formula & symmetry & functional & remark & compression modulus [GPa] \\
\hline
SrPd$_4$Ag & F$\bar{4}$3m, #216 & HSE06 & - & 100 \\
TiNi$_2$Si$_6$ & P$\bar{3}$m1, #164 & PET-OMat-S (machine-learned potential) & - & 128 \\
Ta$_2$CrWN$_2$ & P4mm, #99 & MACE-MPA-0 (machine-learned potential) & - & 294 \\
Nb$_5$Ir$_4$Rh & P4/mmm, #123 & PET-MAD-S 1.6 (machine-learned potential) & - & 229 \\
CoAg$_2$Al$_2$ & R3m, #160 & EAM (force field) & - & 120 \\
SrAl$_2$Ge$_2$O$_8$ & P$\bar{3}$, #147 & PBEsol & - & 88 \\
BSi2P & I-42d & r2SCAN & - & 126 \\
MgCu2SnSe4 & P-42m & PBEsol & - & 61 \\
CaAg$_2$SnS$_4$ & I$\bar{4}$2m, #121 & MACE-MPA-0+D3(BJ) (machine-learned potential) & doubtful: it relaxed to a cell whose proportions differ from the given one's by over 8% & 41 \\
L12 CrNi$_3$ & - & PBEsol & - & 228 \\
Fe5Pt4Ni & Pmmm & EAM (force field) & - & 189 \\
NaFeP & P4/nmm, #129 & PET-OMat-S (machine-learned potential) & - & 53 \\
TaW$_3$S$_2$Se$_6$ & P$\bar{6}$m2, #187 & HSE06+D3(BJ) & - & 71 \\
HfMnIrRh & F$\bar{4}$3m, #216 & MACE-MPA-0 (machine-learned potential) & - & 207 \\
Ta$_2$C & Pnma, #62 & PET-OMat-S (machine-learned potential) & - & 247 \\
Hf$_4$FeZn & P4/mmm, #123 & PBEsol & - & 132 \\
Y2FeC2 & C2/m & MACE-MPA-0 (machine-learned potential) & - & 108 \\
RbGaBiH & P3m1 & PET-MAD-S 1.6+D3(BJ) (machine-learned potential) & - & 26 \\
In$_3$Ga$_2$P$_4$Sb & Cm, #8 & PBEsol & - & 66 \\
MgZnSe2 & Cmmm & PBEsol & - & 51 \\
Mg2ZnCdS3Se & Amm2 & PBEsol & - & 59 \\
PtAg$_3$ & C2/m, #12 & PET-MAD-S 1.6 (machine-learned potential) & - & 117 \\
RhAu$_8$ & I4/mmm, #139 & PET-OMat-S (machine-learned potential) & - & 145 \\
Fe$_4$CoNiSn$_6$ & Immm, #71 & r2SCAN & doubtful & 90 \\
TaNb6Ru7 & C2/m & PBEsol & - & 255 \\
MgHg$_3$ZnTe$_5$ & R3m, #160 & MACE-MPA-0+D3(BJ) (machine-learned potential) & - & 41 \\
SrSiVBiO8 & P3 & r2SCAN & doubtful: the cell is unstable against strain in DFT & 52 \\
U$_2$Ir$_2$Ga & P4/mbm, #127 & MACE-MPA-0 (machine-learned potential) & - & 148 \\
Y$_6$PSe$_3$S$_2$ & C2/m, #12 & PET-OMat-S (machine-learned potential) & - & 78 \\
Al2BiSbO8 & Cmmm & MACE-MPA-0 (machine-learned potential) & - & 188 \\
Be$_2$Zn$_2$Te$_3$S & Cm, #8 & PBEsol & - & 59 \\
Pb4Sn4S2TeSe5 & Pm & PET-MAD-S 1.6 (machine-learned potential) & - & 25 \\